| formula | case | theory | remark | result |
|---|---|---|---|---|
| argutite (GeO2) | point defect Au_Ge, charge 0, spin 1/2, about C2h symmetry, nucleus: Ge with 6 O at 1.82 to 1.93 Å, 2.94 Å from the atom with the most spin, mean of 2 alike | DD-PBE0 on HSE06 geometries | - | quadrupole coupling eQVzz/h of ⁷³Ge -26.1 MHz; net spin on the atom (in its Voronoi cell) -0.001 electrons |
| clean GaN(10-10) | surface Ga atom (bonded to 3 N, and to O of the adsorbate; level with the adsorbate-free surface's top heavy atom; Ga-N 1.87 to 1.95 Å, Ga-adsorbate O 2.16 Å) beside intact adsorbed CO2, coverage 1.01 per nm² | HSE06 ΔSCF on r2SCAN+rVV10 geometries | its lab check passed, but had no case like this; its calibration, in a metal, may not carry over | core-level Ga 2p3/2 binding energy (from the vacuum level of the adsorbate-free surface, calibrated to one measured line) 1122.14 eV |
| one Pb atom on free-standing monolayer 1H-TaS2 with O in place of one S of the upper face | where it lands from below | rev-vdW-DF2 | - | Bader charge of Pb 0.99 e; Hirshfeld moment of Pb 0.00 μB; net spin moment 0.0 μB; shortest Pb-S distance 2.69 Å; shortest Pb-Ta distance 3.46 Å |
| zinc blende ZnS doped with 16.7% Cd on the cation sites | stress-free, one quasi-random Zn40Cd8S48 cell | r2SCAN+rVV10 | - | mean Bader charge of Zn 0.97 e; mean Bader charge of Cd 0.92 e; mean Bader charge of S -0.96 e |
| thermal ALD of MoSi2 on Si-terminated hexagonal MoSi2(10-11) from MoO2Br2, then Si2Cl6, then H2 | doses: 10 Pa for 2 s then 100 Pa for 10 s then 100 Pa for 10 s, with 5 s purges | a mean-field microkinetic model on r2SCAN+rVV10//rev-vdW-DF2 (worse than guessing on published processes) | this model missed its lab check; some by-products' volatility is assumed; saturation is unsure, as dense layers rebuild the surface; no growth of MoSi2, with solid SiO2 favoured; that may be false, as this functional puts deposition too far uphill | net Mo growth per cycle (400 °C) 0.00 atoms/nm²; net Si growth per cycle (400 °C) 0.045 atoms/nm² |
| clean Cu2O(111) | surface Cu atom (bonded to O, and to Cl of the adsorbate; 0.8 Å below the adsorbate-free surface's top heavy atom; one of 2 alike) beside reacted Si2Cl6 (split into Cl4Si2 (on Cu and O) and 2 × Cl (on Cu)), coverage 0.81 per nm² | HSE06 ΔSCF on r2SCAN+rVV10 geometries | its lab check passed, but had no case like this; another termination may be more stable; the surface is metastable, as it has a lower form; its calibration, in a metal, may not carry over; other products may be lower; less sure for a transition metal in a compound | core-level Cu 2p3/2 binding energy (from the vacuum level of the adsorbate-free surface, calibrated to one measured line) 937.50 eV |
| interstitial H near the interface of SiO2 on Si0.75Ge0.25(110) strained to Si | 4.3 Å into the amorphous SiO2 from interface 1, bonded to 1 Si at charge +1, bonded to 1 Si at charge -1 | TASK | one site in one model; its rebonding leaves an atom further out short of a bond; the same calculation in HSE06 missed its lab check | effective correlation energy U (charge 0) -2.70 eV |
| amorphous In-Zn oxide (In:Zn = 1:5) | Zn atom (bonded to 4 O; 3.33 Å from the defect) at an O vacancy (charge 0; the missing O was bonded to 2 In and 2 Zn; nearest metals In at 1.5 Å, Zn at 2.0 Å, In at 2.5 Å, Zn at 2.5 Å and Zn at 3.3 Å) | LAK on r2SCAN geometries | such values missed their lab check; a learned potential made the glass; includes a lasting rearrangement of the glass | quadrupole coupling C_Q of ⁶⁷Zn 20.8 MHz |